DFT results

MgCdZn2SeS3 in Cm, #8 | r²SCAN+D3(BJ)-ATM | ΔE_f: -1.09 eV per atom